formula, system, functional, remark, result
"near-interfacial V_O defect with one N atom added, a-HfO2 on a-InGa3Zn2O8", "within non-crystalline HfO2, 5.8 Å from interface no. 1", r2SCAN meta-GGA, one site in one model; a metastable level in HSE06; the defect moves or rebonds away from this site; includes a wider rearrangement of the stack; the same calculation in HSE06 missed its lab check, "E_t − E_v (+3/+2), a-InGa3Zn2O8 1.26 eV; E_t − E_v (+1/0), a-InGa3Zn2O8 1.46 eV"
interstitial indium near the interface between amorphous Al2O3 and the underlying amorphous InGa3Zn2O8, "distance to interface 2 = 4.9 Å, in a-Al2O3, CN(O) = 5 at q = +3, CN(O) = 2 at q = +1", TASK, one site in one model; a metastable level in HSE06; includes a wider rearrangement of the stack; the defect moves or rebonds away from this site; the same calculation in HSE06 missed its lab check, "E_t − E_v (+3/+2), a-InGa3Zn2O8 2.17 eV; E_t − E_v (+2/+1), a-InGa3Zn2O8 2.37 eV"